HSE run on monoclinic ZrO2 (#14), Mg atom occupying a Zr lattice site, defect charge of -2 finished: Mg–O distance (7th nearest O atom) = 2.48 Å, Mg–O stretching force constant for the 7th nearest O atom = -1.7 eV/Å²